DFT results

When Mg at an interstitial site in ordered GeSe0.25S0.75 (#2) (ordered alloy) is calculated with r2SCAN+rVV10 (remark: the guest may have taken a host atom's site), the shortest Mg–S separation, defect charge 0 is 2.44 Å.
When an ordered monolayer of the carboxylic acid C7H5F9O2 (R-COOH → RCOO* + H*, R = 1H,1H,2H,2H-perfluorohexyl, H* on a surface anion) on bare (10-10)-oriented GaN surface is calculated with BEEF-vdW on rev-vdW-DF2 geometries (remark: not checked against measurements; a small difference, which magnifies errors), the reaction energy per additional molecule as coverage goes from 2.03 to 2.43 nm⁻² (negative if favourable) is -3.4 eV and the reaction energy per additional molecule as coverage goes from 2.43 to 3.04 nm⁻² (negative if favourable) is -4.2 eV.
We ran r2SCAN-D4//ωB97X-D3(BJ) on the gas-phase dissociative ionization e⁻ + Hf(NMe2)3(NSi2H6) → Hf(NMe2)2(NSi2H6)⁺ (rearranged) + NMe2 + 2 e⁻ (remark: not checked against measurements) and found that its thermodynamic threshold (T = 0 K) is 8.91 eV.
We ran HSE06 on r2SCAN geometries on an O atom (bonded to 1 In and 2 Ga; to 1 In and 3 Ga without the defect; 1.79 Å from the defect) at an O vacancy (charge +2; the missing O was bonded to 3 Ga; nearest metals Ga at 1.8 Å, Ga at 2.1 Å, Ga at 2.8 Å, In at 3.1 Å and Ga at 3.5 Å) in amorphous indium-gallium oxide (1:2 In:Ga) (remark: such values missed their lab check; a learned potential made the glass) and found that its electric quadrupole coupling constant C_Q of the O-17 nucleus is 4.61 MHz.